{"compound": "SrNi2", "space_group": "Fd-3m", "method": "r²SCAN", "density [g/cm³]": 6.85, "cohesive energy [eV/atom]": 3.60, "states at Fermi level [per eV per atom]": 0.83}
{"compound": "Y3IrPt2Sn3", "space_group": "P-62m", "method": "r²SCAN", "density [g/cm³]": 10.36, "energy above competing phases [meV/atom]": -37, "cohesive energy [eV/atom]": 5.64, "states at Fermi level [per eV per atom]": 0.39}
{"compound": "Co₂CaO₄", "space_group": "Pmmn", "method": "r²SCAN", "density [g/cm³]": 4.95, "energy above competing phases [meV/atom]": 70, "cohesive energy [eV/atom]": 5.15}
{"compound": "Ir₂CsSi₂", "space_group": "I4/mmm", "method": "GGA-PBE", "density [g/cm³]": 7.73, "cohesive energy [eV/atom]": 5.32, "states at Fermi level [per eV per atom]": 0.54}
{"compound": "V₂Ti₂Ga₂N₃", "space_group": "P-3m1", "method": "r²SCAN", "density [g/cm³]": 6.21, "energy above competing phases [meV/atom]": 37, "cohesive energy [eV/atom]": 5.53, "states at Fermi level [per eV per atom]": 0.22}
{"compound": "Mg₂P₂O₇", "space_group": "P2₁/c", "method": "r²SCAN", "density [g/cm³]": 3.18, "cohesive energy [eV/atom]": 5.50, "experiment": "Mg2P2O7 (monoclinic, P21/c): density 3.06 g/cm³"}
{"compound": "Ga₃RhNi₃Ge", "space_group": "R3", "method": "r²SCAN", "density [g/cm³]": 9.10, "energy above competing phases [meV/atom]": 17, "cohesive energy [eV/atom]": 4.41, "states at Fermi level [per eV per atom]": 0.25}
{"compound": "CdI2-type MgBr₂", "space_group": "P-3m1", "method": "r²SCAN+rVV10", "density [g/cm³]": 3.85, "energy above competing phases [meV/atom]": -929, "experiment": "density 3720 kg/m³ (298 K)"}
{"compound": "Cu₂SrO₂", "space_group": "I4₁/amd", "method": "r²SCAN", "density [g/cm³]": 5.61, "energy above competing phases [meV/atom]": 22, "cohesive energy [eV/atom]": 4.58, "experiment": "density 5.54 g/cm³ (single crystal, X-ray density, X-ray diffraction)"}
{"compound": "wolframite-type VInO₄", "method": "r²SCAN+rVV10", "density [g/cm³]": 5.84, "energy above competing phases [meV/atom]": 29, "cohesive energy [eV/atom]": 5.45, "experiment": "VInO4 (phase not stated): density 4.61 g/cm³ (crystalline phase)"}
{"compound": "HgAg₁₀Sb", "space_group": "C2", "method": "GGA-PBEsol", "density [g/cm³]": 10.86, "states at Fermi level [per eV per atom]": 0.29}
{"compound": "Rh6Ir4Ge", "space_group": "C2/m", "method": "r²SCAN", "density [g/cm³]": 15.79, "energy above competing phases [meV/atom]": 81, "cohesive energy [eV/atom]": 5.98, "states at Fermi level [per eV per atom]": 1.02}